optB86b-vdW run on Co2ZrSnH6 [Amm2, No. 38], spins alternating (100) planes finished: magnetization M = 0.0 μB per atom
GGA-PBEsol run on VZr [Pm-3m], -1.2% uniaxial strain along [001] finished: magnetization M = 0.0 μB per atom